First-principles data

Task: estimate the r2SCAN+rVV10//rev-vdW-DF2 result for bond scission in CH2CHC* yielding CHCHC* + H* on Si-terminated TiSi(210) (axes chosen so that b < c < a) (remark: the same calculation in rev-vdW-DF2 missed its lab check).
Answer: activation energy from the adsorbed reactant 0.90 eV

Q: What does r2SCAN+rVV10//rev-vdW-DF2 give for the reaction MoH2Cp2* → MoH2(Cp)* + (Cp)* on Mo(110) precovered with 11.4 H per nm² (simulation cell of 1.75 nm² in the surface plane) (remark: the same calculation in rev-vdW-DF2 missed its lab check on clean surfaces' barriers; an adsorbed state may be short-lived)?
A: The activation energy from the adsorbed reactant is 0.02 eV.

Q: What does r2SCAN+rVV10//rev-vdW-DF2 give for the surface reaction CH2CCHCH_ads → CHCHCCH_ads + H_ads on single-crystal Rh(111) (remark: the same calculation in rev-vdW-DF2 missed its lab check; the slab's lower magnetic state isn't used)?
A: The activation energy from the adsorbed reactant is 0.55 eV.

Task: estimate the RPBE//rev-vdW-DF2 result for the reaction CH2CO* → CH2C* + O* on Ir(111).
Answer: activation energy from the adsorbed reactant 1.40 eV and transition-state energy referenced to the vapor-phase reactant 0.53 eV